Simulation summary

PbAgO2 [#12] / HSE06 / calculated min. direct gap 1.49 eV
RuLa [#62] / r2SCAN / net spin moment 0.00 μ_B/atom
Zn4CuPS3 [#156] / HSE06 / net spin moment 0.00 μ_B/atom
Mg2PtAl [F-43m] / PBEsol / net spin moment 0.00 μ_B/atom
MgSnN2 [Pna21] / r2SCAN+rVV10, averaged at 300 K / average hole effective mass 1.10 mₑ
TlPSe2S [P42/mnm] / r2SCAN+rVV10 (remark: without LO-TO splitting) / highest-frequency Γ mode without LO–TO splitting 520 cm-1
NaK3F4 [#166] / r2SCAN, of the electrons alone, at long wavelengths / optical index n 1.388 / birefringence 0.006
Au3RbS2 [#164] / r2SCAN+rVV10, averaged at 300 K / average hole effective mass 0.51 mₑ